Computed values

Q: What does HSE06+D3(BJ) give for AuAsCO in P2_1/m?
A: The calculated band-gap energy is 1.7 eV.

Q: What does r²SCAN give for La5YAu4Li2 in I4mm?
A: The theoretical density is 8.019 g/cm^3, the mean distance to the closest neighbouring atom is 3.178 angstrom, the lattice parameter a is 5.400 angstrom and the ⟨d⟩ from the Li site to its 14 NNs is 3.554 angstrom.

As measured, unstrained GaS (P63/mmc) has a band gap of 2.5 eV.
Q: What does DD-r2SCANH give for 2H-gallium(II) sulfide (uniaxial [0001] strain of +1.5%)?
A: The calculated band-gap energy is 2.9 eV.

Task: estimate the EAM (force field) result for PtAl5 in P-3m1 (remark: doubtful: it relaxed to a cell whose proportions differ from the given one's by over 8%; without LO-TO splitting).
Answer: highest phonon wavenumber at q = 0 (without LO–TO splitting) 303 1/cm

Task: estimate the HSE result for Cd3ZnTe4 in P3m1.
Answer: calculated band-gap energy 1.6 eV

Task: estimate the r2SCAN+rVV10 result for SrPt4O8 in R-3m.
Answer: density of states within about 0.4 eV of the Fermi energy 0.689 states/eV per atom

Task: estimate the GGA-PBEsol result for calcium pyroniobate (Ca2Nb2O7) in C2/m (remark: doubtful).
Answer: average linear thermal expansion coefficient at room temperature 2.849 ppm/K

Q: What does PET-MAD-S 1.6 (machine-learned potential) give for CdSn2Se2Te in P3m1 ((0001) in-plane biaxial strain of -3%)?
A: The energy difference ΔE with respect to the unstrained lattice is 11.76 meV atom⁻¹ and the mean in-plane normal stress in the tension-positive convention is -2.293 GPa.